Calculated properties

r2SCAN+rVV10 run on lone Sb ad-atom on Cu(110) finished: distance to the nearest Cu atom (at its lowest site) = 2.60 Å, height above the clean surface's outermost atom (at its lowest site) = 1.42 Å, Bader charge (at its lowest site) = -0.05 e, magnitude of its Hirshfeld spin moment (at its lowest site) = 0.00 μB